DFT results

compound & case & functional & remark & result \\
\hline
reaction MoCp2* → Mo(Cp)* + (Cp)* on Mo(111) & - & harmonic transition-state theory on optB88-vdW//rev-vdW-DF2 & the same calculation in rev-vdW-DF2 missed its lab check on barriers & log10 of the forward rate constant in s⁻¹ at 200 °C 8.0; log10 of the forward rate constant in s⁻¹ at 300 °C 8.8; log10 of the forward rate constant in s⁻¹ at 400 °C 9.5; log10 of the reverse rate constant in s⁻¹ at 300 °C, per site at unit coverages 1.9 \\
Au on Se's site in free-standing monolayer 2H-MoSe2 & - & rev-vdW-DF2 & a lower bound, as the guest's own compounds aren't counted; not checked against measurements & formation energy at q = 0 under molybdenum-rich conditions with face-centered cubic gold as the Au source 2.04 eV; formation energy at q = 0 under selenium-rich conditions with face-centered cubic gold as the Au source 2.96 eV \\
a-Si₃N₄ with 4.3 NH₂/nm² and 4.3 NH/nm² & reaction WF6 → WF5* + F* at a full inhibitor layer of acetylacetone (enol) (bound by Hacac + NH2* → C5H7O2* + NH3; 3.4 per nm²), 1.16 nm² cell, gas at 10 Pa & transition-state theory on optB88-vdW//r2SCAN+rVV10 & not checked against measurements; from a constrained structure, not a true saddle; its edge-sharing tetrahedra may be unusually reactive; one patch of a glass that a learned potential made; the product can fall back, so it assumes a further step that takes 1 s; the slab has a lower form; with estimated vibrations & log10(net TOF / s⁻¹) at 250 °C, without competing reactions -15.3; log10(net TOF / s⁻¹) at 400 °C, without competing reactions -14.6; log10(net TOF / s⁻¹) at 550 °C, without competing reactions -14.2 \\
bare TiN(100) & C atom (bonded to 3 H and C; one of 2 alike) of intact adsorbed tricarbonyl(2,3-dimethylbutadiene)ruthenium, coverage 0.86 per nm² & PBEsol ΔSCF on r2SCAN+rVV10 geometries & its lab check passed, but had no case like this; the hole is probably overscreened in this small cell; a charge-transfer final state, so the main line may lie higher & C 1s binding energy (referenced to the Fermi level, calibrated to one measured line) 285.76 eV \\